{"formula": "Ca2Pd2GaSn3", "sg": "Cm", "xc": "DFT (PBEsol)", "E_f [eV/atom]": -0.7}